Computed values

With binary-encounter-Bethe (BEB) theory on Hartree-Fock orbitals with an ωB97M-V threshold, we obtain for gaseous MoCp2Cl (name: chlorobis(cyclopentadienyl)molybdenum) (remark: not checked against measurements; its ionization threshold is unsure; Hartree-Fock's electronic state may differ from DFT's) a total electron impact ionisation cross-section at 50 eV of 28.3 Å², a total electron impact ionisation cross-section at 70 eV of 29.8 Å², a total electron impact ionisation cross-section at 100 eV of 28.9 Å², a total electron impact ionisation cross-section at 200 eV of 22.8 Å², a total electron impact ionisation cross-section at 500 eV of 13.3 Å² and a total electron impact ionisation cross-section at 1000 eV of 8.06 Å².
With binary-encounter-Bethe (BEB) theory on Hartree-Fock orbitals with an ωB97M-V threshold, we obtain for gaseous InHI (name: hydridoiodoindium) (remark: not checked against measurements) a total electron impact ionisation cross-section at 50 eV of 10.1 Å², a total electron impact ionisation cross-section at 70 eV of 9.99 Å², a total electron impact ionisation cross-section at 100 eV of 9.25 Å², a total electron impact ionisation cross-section at 200 eV of 7.00 Å², a total electron impact ionisation cross-section at 500 eV of 4.06 Å² and a total electron impact ionisation cross-section at 1000 eV of 2.47 Å².
Calculations on gaseous As(OH)2 (name: dihydroxoarsenic) with binary-encounter-Bethe (BEB) theory on Hartree-Fock orbitals with an ωB97M-V threshold (remark: not checked against measurements) yield a total electron impact ionisation cross-section at 50 eV of 6.40 Å², a total electron impact ionisation cross-section at 70 eV of 6.90 Å², a total electron impact ionisation cross-section at 100 eV of 6.85 Å², a total electron impact ionisation cross-section at 200 eV of 5.61 Å², a total electron impact ionisation cross-section at 500 eV of 3.38 Å² and a total electron impact ionisation cross-section at 1000 eV of 2.07 Å².
Calculations on gaseous Si(iPr)3 (name: triisopropylsilicon) with binary-encounter-Bethe (BEB) theory on Hartree-Fock orbitals with an ωB97M-V threshold (remark: not checked against measurements) yield a total electron impact ionisation cross-section at 50 eV of 26.4 Å², a total electron impact ionisation cross-section at 70 eV of 27.8 Å², a total electron impact ionisation cross-section at 100 eV of 26.8 Å², a total electron impact ionisation cross-section at 200 eV of 21.0 Å², a total electron impact ionisation cross-section at 500 eV of 12.1 Å² and a total electron impact ionisation cross-section at 1000 eV of 7.32 Å².
Calculations on gaseous YCp (name: (cyclopentadienyl)yttrium) with binary-encounter-Bethe (BEB) theory on Hartree-Fock orbitals with an ωB97M-V threshold (remark: not checked against measurements; Hartree-Fock's electronic state may differ from DFT's; a ground state's spin is unsure) yield a total electron impact ionisation cross-section at 50 eV of 16.6 Å², a total electron impact ionisation cross-section at 70 eV of 16.6 Å², a total electron impact ionisation cross-section at 100 eV of 15.6 Å², a total electron impact ionisation cross-section at 200 eV of 11.8 Å², a total electron impact ionisation cross-section at 500 eV of 6.77 Å² and a total electron impact ionisation cross-section at 1000 eV of 4.07 Å².
With binary-encounter-Bethe (BEB) theory on Hartree-Fock orbitals with an ωB97M-V threshold, we obtain for gaseous MoMe(CO) (name: carbonyl(methyl)molybdenum) (remark: not checked against measurements; Hartree-Fock's electronic state may differ from DFT's) a total electron impact ionisation cross-section at 50 eV of 10.9 Å², a total electron impact ionisation cross-section at 70 eV of 11.4 Å², a total electron impact ionisation cross-section at 100 eV of 11.1 Å², a total electron impact ionisation cross-section at 200 eV of 8.89 Å², a total electron impact ionisation cross-section at 500 eV of 5.27 Å² and a total electron impact ionisation cross-section at 1000 eV of 3.22 Å².
With binary-encounter-Bethe (BEB) theory on Hartree-Fock orbitals with an ωB97M-V threshold, we obtain for gaseous ZrCl2(OtBu) (name: (tert-butoxo)dichlorozirconium) (remark: not checked against measurements; Hartree-Fock's electronic state may differ from DFT's) a total electron impact ionisation cross-section at 50 eV of 20.2 Å², a total electron impact ionisation cross-section at 70 eV of 21.5 Å², a total electron impact ionisation cross-section at 100 eV of 21.1 Å², a total electron impact ionisation cross-section at 200 eV of 16.8 Å², a total electron impact ionisation cross-section at 500 eV of 9.90 Å² and a total electron impact ionisation cross-section at 1000 eV of 6.01 Å².
With binary-encounter-Bethe (BEB) theory on Hartree-Fock orbitals with an ωB97M-V threshold, we obtain for gaseous Hf(EtCp)(NMe2)3 (name: tris(dimethylamido)(ethylcyclopentadienyl)hafnium) (remark: not checked against measurements; Hartree-Fock's electronic state may differ from DFT's) a total electron impact ionisation cross-section at 50 eV of 40.6 Å², a total electron impact ionisation cross-section at 70 eV of 43.3 Å², a total electron impact ionisation cross-section at 100 eV of 42.2 Å², a total electron impact ionisation cross-section at 200 eV of 33.6 Å², a total electron impact ionisation cross-section at 500 eV of 19.7 Å² and a total electron impact ionisation cross-section at 1000 eV of 12.0 Å².
With binary-encounter-Bethe (BEB) theory on Hartree-Fock orbitals with an ωB97M-V threshold, we obtain for gaseous Ta(SH) (name: (sulfanyl)tantalum) (remark: not checked against measurements; Hartree-Fock's electronic state may differ from DFT's; a ground state's spin is unsure) a total electron impact ionisation cross-section at 50 eV of 9.97 Å², a total electron impact ionisation cross-section at 70 eV of 9.84 Å², a total electron impact ionisation cross-section at 100 eV of 9.09 Å², a total electron impact ionisation cross-section at 200 eV of 6.76 Å², a total electron impact ionisation cross-section at 500 eV of 3.80 Å² and a total electron impact ionisation cross-section at 1000 eV of 2.27 Å².
Calculations on gaseous MnH(CO)2 (name: dicarbonylhydridomanganese) with binary-encounter-Bethe (BEB) theory on Hartree-Fock orbitals with an ωB97M-V threshold (remark: not checked against measurements; Hartree-Fock's electronic state may differ from DFT's; a ground state's spin is unsure) yield a total electron impact ionisation cross-section at 50 eV of 7.78 Å², a total electron impact ionisation cross-section at 70 eV of 8.54 Å², a total electron impact ionisation cross-section at 100 eV of 8.67 Å², a total electron impact ionisation cross-section at 200 eV of 7.47 Å², a total electron impact ionisation cross-section at 500 eV of 4.75 Å² and a total electron impact ionisation cross-section at 1000 eV of 2.99 Å².
Calculations on gaseous SiMe(OEt)2 (name: diethoxo(methyl)silicon) with binary-encounter-Bethe (BEB) theory on Hartree-Fock orbitals with an ωB97M-V threshold (remark: not checked against measurements) yield a total electron impact ionisation cross-section at 50 eV of 17.7 Å², a total electron impact ionisation cross-section at 70 eV of 19.1 Å², a total electron impact ionisation cross-section at 100 eV of 18.8 Å², a total electron impact ionisation cross-section at 200 eV of 15.2 Å², a total electron impact ionisation cross-section at 500 eV of 9.00 Å² and a total electron impact ionisation cross-section at 1000 eV of 5.48 Å².
With binary-encounter-Bethe (BEB) theory on Hartree-Fock orbitals with an ωB97M-V threshold, we obtain for gaseous NbMe3 (name: trimethylniobium) (remark: not checked against measurements; Hartree-Fock's electronic state may differ from DFT's) a total electron impact ionisation cross-section at 50 eV of 14.3 Å², a total electron impact ionisation cross-section at 70 eV of 14.9 Å², a total electron impact ionisation cross-section at 100 eV of 14.3 Å², a total electron impact ionisation cross-section at 200 eV of 11.1 Å², a total electron impact ionisation cross-section at 500 eV of 6.42 Å² and a total electron impact ionisation cross-section at 1000 eV of 3.87 Å².